## FeCo3Ni2 [P3m1], (11-20) surface, 7.4 Å film
hybrid DFT (HSE06) results
remark: doubtful: it includes the strain energy of another functional's geometry
surface energy: 1.79 J/m²